trigonal CrTe3Se8 in P-3m1, #164 / rev-vdW-DF2 / theoretical band gap: 0.00 eV